| crystal | symmetry | system | method | remark | result | measured |
|---|---|---|---|---|---|---|
| Ca₄FeWO₈ | Cmmm | - | PBE+U | - | lattice constant a 5.603 Å; lattice constant b 11.97 Å; lattice constant c 5.636 Å | - |
| Ruddlesden–Popper Sr₃Ti₂O₇ | I4/mmm | - | optB88-vdW | - | hole mass (harmonic mean over directions) 1.425 m_e | - |
| HgZn2O3 | R3 | +3.6% biaxial strain in the (0001) plane, other dimensions held | vdW-DF-C09 | - | energy relative to the unstrained cell 22.90 meV/atom; mean in-plane stress, positive in tension 7.263 GPa | - |
| SnSTe | - | sheet | LDA | - | density of states within about 0.2 eV of the Fermi level 0.208 states/eV per atom | - |
| Sr₂AlBiO₆ | Fm-3m | - | r²SCAN | - | calculated smallest direct gap 0.661 eV | - |
| ordered Ga₀.₂₅Al₀.₇₅As | Amm2 | +2.4% biaxial strain in the (100) plane | PBE | - | energy relative to the unstrained cell 11.58 meV/atom; mean in-plane stress, positive in tension 3.219 GPa | - |
| In₅N₂P₃ | Cm | -3% biaxial strain in the (11-20) plane | PET-OMat-S (machine-learned potential) | - | volume 21.3 Å³ per atom | - |
| Na₄CoSn₂ | C2/m | - | PBE | - | lattice constant a 9.078 Å; lattice constant b 5.600 Å; lattice constant c 14.42 Å; β of the conventional cell 90.20 ° | - |
| ordered In₀.₅Ga₀.₅S | - | ultrathin sheet, +1.5% uniaxial strain in its plane, at right angles to a shortest lattice vector | PBE+D3(BJ) | - | calculated smallest direct gap 2.005 eV | - |
| AuAgBr₂ | R3m | - | PBEsol | - | density 6.790 g/cm³; lattice constant a 4.396 Å; mean distance from the Br site to its 4 nearest neighbours 2.655 Å | - |
| Y₆ZnInC₂ | P4/mmm | - | MACE-MPA-0 (machine-learned potential) | - | bulk modulus 74 GPa | - |
| ScAlN2 | P3m1 | - | PET-OMAD-S (machine-learned potential) | without LO-TO splitting | highest zone-center phonon 665 cm⁻¹ | - |
| Se | P3₁21 | -0.75% biaxial strain in the (0001) plane | PBE+D3(BJ) | - | lattice constant a 4.035 Å; lattice constant c 5.152 Å; density 5.415 g/cm³; mean distance to the nearest neighbour 2.445 Å; shortest distance from Se to its first shell of neighbours 2.445 Å; longest distance from Se to its first shell of neighbours 2.445 Å | unstrained Se (hexagonal (metallic), P3121): density = 4.79 g/cm³; unstrained Se (γ, hexagonal, P3121): a = 4.36 Å |
| WNb2ReS8 | Pmm2 | - | MACE-MPA-0 (machine-learned potential) | doubtful: it includes the strain energy of another functional's geometry | formation energy -0.83 eV per atom | - |
| MgZnAl₄O₈ | F-43m | - | PBE | - | lattice constant a 8.172 Å; density 3.963 g/cm³; mean distance to the nearest neighbour 1.939 Å; shortest distance from O to its first shell of neighbours 1.932 Å; longest distance from O to its first shell of neighbours 1.973 Å | - |
| tetragonal PbTiO3 | P4mm | +2% biaxial strain in the (001) plane | r²SCAN | - | energy relative to the unstrained cell 4.050 meV/atom; mean in-plane stress, positive in tension 2.461 GPa | - |